{"compound": "clinopyroxene ZnSiO3", "space_group": "C2/c", "method": "DFT-r2SCAN", "high-frequency dielectric constant ε∞ (r2SCAN)": 3.05}
{"compound": "rhombohedral Ba2BiO3I", "space_group": "R-3", "method": "r2SCAN+rVV10", "calculated energy gap [eV]": 3.96}